{"formula": "monoclinic HfO2", "case": "complex formed by a Nb atom occupying a Hf lattice site and N in an interstitial position (Nb_Hf–N_i)", "xc": "HSE", "remark": "Nb_Hf–N_i(-2) can rearrange into a lower defect; Nb_Hf–N_i can rearrange into a lower defect", "ε(0/2-) − Ev [eV]": 3.42, "Ec − ε(0/2-) [eV]": 2.27}
{"formula": "m-ZrO2", "case": "complex formed by an Al atom occupying a Zr lattice site and a Sc atom occupying a Zr lattice site (Al_Zr–Sc_Zr)", "xc": "r²SCAN", "remark": "the host may rearrange around Al_Zr–Sc_Zr(0)", "ε(0/2-) − Ev [eV]": 0.54}
{"formula": "InGaZnO4 (indium gallium zinc oxide)", "sg": "P2/m", "case": "complex formed by a Sn atom occupying an In lattice site and a W atom occupying an In lattice site (Sn_In–W_In), ordered arrangement of the alloy atoms", "xc": "PBE0", "remark": "Sn_In–W_In(+4) may not be converged", "ε(4+/3+) − Ev [eV]": 2.22}
{"formula": "MgZn7O8 (magnesium zinc oxide)", "sg": "P3m1", "case": "Mg-on-Zn antisite (Mg_Zn), Wyckoff site 1b, x = 1/3, y = 2/3, z = 0.5", "xc": "DD-RSH-CAM", "ε(2+/0) − Ev [eV]": 0.23, "Ec − ε(2+/0) [eV]": 4.14}
{"formula": "Ag2Al2SeS3", "sg": "C2", "case": "Al vacancy", "xc": "HSE", "remark": "further charges may be stable", "ε(3+/2+) − Ev [eV]": 0.08, "Ec − ε(3+/2+) [eV]": 2.83, "ε(2+/+) − Ev [eV]": 0.13, "Ec − ε(2+/+) [eV]": 2.79, "ε(+/0) − Ev [eV]": 1.13, "Ec − ε(+/0) [eV]": 1.78}
{"formula": "β-Ga2O3", "sg": "C2/m", "case": "complex formed by a S atom occupying an O lattice site and a S atom occupying an O lattice site (S_O–S_O)", "xc": "PBE0", "ε(2+/0) − Ev [eV]": 2.50}
{"formula": "Cd2SeS", "sg": "P-4m2", "case": "Nd atom occupying a Cd lattice site (Nd_Cd)", "xc": "HSE", "remark": "4f levels left out", "ε(+/0) − Ev [eV]": 1.74, "Ec − ε(+/0) [eV]": 0.02}
{"formula": "KCuZrS3 (potassium copper zirconium sulfide)", "sg": "Cmcm", "case": "Cu monovacancy (V_Cu)", "xc": "HSE", "ε(0/-) − Ev [eV]": 0.01, "Ec − ε(0/-) [eV]": 1.48}